First-principles data

Compound & Space group & System & Method & Result \\
\hline
TaNb2Re3 & Pm & - & r2SCAN meta-GGA & magnetic moment 0.00 μB/atom \\
K6Ta4O13 & P4/mmm, No. 123 & - & r2SCAN meta-GGA & effective mass of electrons 1.30 m_0 \\
ordered Ba0.5Sr0.5Cu2O2 & I-4m2, No. 119 & - & HSEsol & theoretical lowest direct bandgap 2.86 eV; theoretical electronic band gap E_g with SOC included 2.80 eV; density ρ 5.95 g/cm3; energy above the convex hull of competing phases 9 meV per atom \\
Re5RuN2 & P2/m, No. 10 & - & r2SCAN meta-GGA & formation energy from the elements -0.08 eV per atom \\
inverse Heusler Mn2CoSi & F-43m & - & r2SCAN meta-GGA & K_0 168 GPa \\
K2Li2BaNiAs2S2 & Pmma, No. 51 & - & r2SCAN meta-GGA & average volume per atom 23.7 Å3/atom \\
Co3Ni & Pm-3m, No. 221 & (111) surface plane, slab: large & r2SCAN meta-GGA & adsorption energy of H2O calculated with the r²SCAN functional -0.42 eV; adsorption energy of NH3 calculated with the r²SCAN functional -0.82 eV; r2SCAN adsorption energy difference (H2O minus NH3) 0.40 eV \\
PaBO4 & I41/amd, No. 141 & - & r2SCAN meta-GGA & magnetic moment 0.00 μB/atom \\
La8Gd8Al16O47 & Pm, No. 6 & - & r2SCAN meta-GGA & density ρ 6.93 g/cm3; energy above the convex hull of competing phases 32 meV per atom; cohesive energy (E_coh) 6.76 eV per atom \\
2H-VS2 & P63/mmc & - & r2SCAN meta-GGA & average volume per atom 18.6 Å3/atom \\
Sc4ZrNb3Al6 & P6mm, No. 183 & - & r2SCAN meta-GGA & K_0 110 GPa \\
BaBeO2 & Cmce, No. 64 & - & r2SCAN+rVV10 & density ρ 5.76 g/cm3; energy above the convex hull of competing phases -20 meV per atom; cohesive energy (E_coh) 5.94 eV per atom \\